DFT results

With PBE, we obtain for orthorhombic ordered Ta0.5Nb0.5WSi4 (Cmm2) (Cmm2-ordered, unlike-pair fraction 25%) (remark: doubtful: it includes the strain energy of another functional's geometry) an E_rel (reference: Cmm2 ordering, 50% unlike pairs) of 4.509 meV atom⁻¹.